Simulation summary

At the rev-vdW-DF2 level, the loss of one O atom from adsorbed CCHC(O)O to the Pt(111) surface, leaving CCHCO* and O* (remark: this method missed its lab check) shows an activation energy from the adsorbed reactant of 1.28 eV.

At the rev-vdW-DF2//r2SCAN+rVV10 level, the reaction H(surface) + HCl(g) → Cl(surface) + H2(g) on diamond(111), with one H on each top C atom, after replacing 13.7 H per nm² by Cl (0.88 nm² slab cell) (remark: r2SCAN+rVV10 missed its lab check on metals; this coverage is unstable against its neighbours, or a lower structure was missed) shows a mean energy change of the reaction on going from zero to this coverage of 2.03 eV and a mean energy of reaction for raising the coverage from 9.1 per nm² to this value of 3.73 eV.

At the ωB97X-D3(BJ) level, the reactant complex of the gas-phase ligand exchange MoI4 + SiH(CH3)3 → MoHI3 + SiI(CH3)3 (triplet) shows a r_Si–I (bond formed during the reaction) of 3.90 angstrom and a Mayer bond order of the Si–I bond formed in the reaction of 0.04.

At the HSE06-D3(BJ)//r2SCAN+rVV10 level, the etch step *OH + *OH → *O + H2O(g) (H2O forming from OH and a neighbouring OH; once the site has reacted with 2 HCl) on pristine (001) facet of monoclinic-phase ZrO₂ (A_cell = 1.07 nm²) (remark: not checked against measurements; the product is barely a minimum; the surface is metastable, as it has a lower form) shows a desorption energy of the gas-phase product of 0.48 eV.

According to r2SCAN, Cu_Ga at the Ga core of the 30° Shockley partial dislocation in cubic gallium antimonide [F4̄3m] (Burgers vector 1/6⟨112⟩, line along ⟨110⟩, glide plane (111), core structure: glide set, with its core atoms paired along the line, one defect per 17.3 Å of line) has a nearest-neighbor distance of Cu at the dislocation core, charge state 0 of 2.45 angstrom, a q_Löwdin(Cu) at the dislocation core, defect charge q = 0 of 0.58 e, a distance from the dislocation core center to the most stable site, q = 0 of 0.6 angstrom and an excess Voronoi cell volume in the defect-free core at its preferred segregation site (charge state 0) of -5.2 %.

At the r2SCAN level, the complex formed by sulfur at the phosphorus position and an interstitial hydrogen atom in indium phosphide (charge 0, C3v symmetry, atom: the defect's H, with 1 In as neighbours) (remark: the structure may be metastable in r2SCAN) shows a largest eigenvalue of the on-site force-constant matrix (all other atoms held fixed) of 6.56 eV/Å², a second-largest eigenvalue of the single-atom Hessian (all other atoms frozen) of 1.80 eV/Å², an on-site force constant along the softest direction (all other atoms fixed) of 1.79 eV/Å² and a ΔZPE (H − D, harmonic approximation) of 49 meV.

According to transition-state theory on RPBE//r2SCAN+rVV10, the reaction N2H4(g) → NH2* + NH2* (dissociative adsorption; NH2 goes to the Al atom and NH2 to the N atom) at two bonded surface atoms (bare Al and bare N) on clean AlN (101̄0) facet (in-plane supercell area 1.23 nm²) (remark: r2SCAN+rVV10 missed its lab check on barriers; a lower path may exist; a spin crossing wasn't calculated; one fragment hasn't reached its own site) has a log₁₀ of the first-order rate constant for reaction from the adsorbed state, in s⁻¹, at 1100 °C of 11.4, a log₁₀ of the first-order rate constant for reaction from the adsorbed state, in s⁻¹, at 1350 °C of 12.0 and a log₁₀ of the first-order rate constant for reaction from the adsorbed state, in s⁻¹, at 1600 °C of 12.5.

According to HSE06 (partly with r2SCAN force constants) + T-matrix and Boltzmann transport, interstitial Au in zinc-blende GeSi [F-43m] (ordered model, charge +1, no free-carrier scattering, 1e20 defects/cm³, 300 K, relaxation-time approximation) (remark: the same calculation in r2SCAN missed its lab check on dopants that give free carriers; may not be converged in the phonon mesh; the real, disordered material conducts heat much less well; rough, as an atom is too loosely held to be harmonic) has a phonon frequency at 50% thermal conductivity accumulation of 1.6 THz and a phonon mean free path at 50% cumulative thermal conductivity of 140 nm.

At the HSE06 level, silver at the aluminum position in cubic GaAl₃P₄ (gallium aluminum phosphide) [P4̄3m] (ordered compound, μi set to the pure elements) (remark: not checked against measurements) shows a midgap formation energy of 3.47 eV, a ground-state defect charge for EF − EV = Eg/2 of -1 e, an energy of formation for net charge +1 with the electron chemical potential at the VBM of 3.63 eV, an energy of formation for net charge 0 with the electron chemical potential at the VBM of 3.83 eV, an energy of formation for net charge -1 with the electron chemical potential at the VBM of 4.62 eV and an energy of formation for net charge -2 with the electron chemical potential at the VBM of 5.82 eV.

According to dielectric-dependent r2SCAN hybrid on r2SCAN geometries, P_C at the C core of the 90° Shockley partial dislocation in cubic silicon carbide [F4̄3m] (Burgers vector 1/6⟨112⟩, line along ⟨110⟩, glide plane (111), core structure: glide set, with the double-period reconstruction, one defect per 12.3 Å of line) (remark: the same calculation in r2SCAN missed its lab check in Si) has a binding energy to the dislocation in charge state +1 (positive = attractive) of 1.81 eV.

According to ωB97X-D3(BJ), the gas-phase protolysis MoHCp(CO)3 + HCl → MoHCl(CO)3 + CpH has an entropy of activation at 298 K and 1 bar (singlet pathway, from separated reactants) of -139.1 J/(mol K) and a ZPE contribution to ΔH‡ relative to the separated reactants on the singlet surface of -1.0 kJ/mol.

According to HISS, the complex formed by lanthanum at the aluminum position and a vacant oxygen site in alpha-alumina [R3̄c] (total magnetic moment 1 μB for q = +3 and 0 μB for q = +2) (remark: such values missed their lab check) has an emission FWHM at 0 K for electron capture in charge state +3 of 0.83 eV.